{"compound": "W(CO)6 adsorbed on bare Pd(111)", "system": "coverage 0.95 per nm², intact", "method": "r2SCAN+rVV10", "remark": "at best metastable, as a reacted form is lower in r2SCAN+rVV10", "shortest W(adsorbate)-Pd(surface) bond length [Å]": 2.82, "shortest O(adsorbate)-Pd(surface) bond length [Å]": 2.29, "shortest C(adsorbate)-Pd(surface) bond length [Å]": 1.97, "largest-magnitude change in W-C bond length on adsorption (signed) [Å]": 0.265, "largest-magnitude change in C-O bond length on adsorption (signed) [Å]": 0.070}